When orthorhombic Al2YN3 (space group Amm2) is calculated with HSE06 hybrid DFT, the calculated smallest direct gap is 2.327 eV.

We ran LAK on tetragonal IrRhSrGe2 (space group I-4m2) (under biaxial strain of +1.5% in the (110) plane) and found that its density of states within about 0.2 eV of the Fermi level is 0.251 states/eV per atom, its energy relative to the unstrained cell is 4.898 meV/atom and its mean in-plane stress, positive in tension is 2.653 GPa.

We ran r2SCAN+D3(BJ) on LaHI2 (space group R3m) and found that its hole mass (harmonic mean over directions) is 2.088 m_e, its shear modulus (Hill average) is 13.92 GPa, its Young's modulus (Hill average) is 34.53 GPa, its elastic constant C11 is 69.72 GPa and its elastic constant C12 is 16.06 GPa.

We ran DFT (PBEsol) on orthorhombic CV2 (space group Pbcn) (under 2.5 GPa pressure) and found that its density of states within about 0.4 eV of the Fermi level is 0.654 states/eV per atom.

When monoclinic Nb2Ru2C3 (space group C2/m) (under biaxial strain of +2% in the (010) plane) is calculated with r2SCAN meta-GGA, the lattice constant a is 10.52 Å, the lattice constant b is 3.178 Å, the lattice constant c is 5.320 Å, the density is 8.231 g/cm³, the mean distance to the nearest neighbour is 2.098 Å and the shortest distance from C to its first shell of neighbours is 2.036 Å.

When Ag4TeO4S (space group P213) (at 5 GPa) is calculated with PET-OMat-S (machine-learned potential), the volume is 15.8 Å³ per atom.

We ran r2SCAN meta-GGA on tetragonal SnCr4 (space group I4/m) (remark: doubtful: the reference from which the result counts may be unsound) and found that its formation energy is 0.42 eV per atom.

When trigonal Mg3SSe2 (space group P3m1) is calculated with r2SCAN meta-GGA, the volume is 24.9 Å³ per atom.